Q: What does GGA-PBEsol give for Ag at the fcc Cu Σ7 (321)[-111] symmetric tilt GB (one solute atom per 0.96 nm²) (remark: the same calculation in r2SCAN missed its lab check)?
A: The segregation energy from a substitutional site in bulk Cu (negative if bound) (most stable site) is -0.54 eV.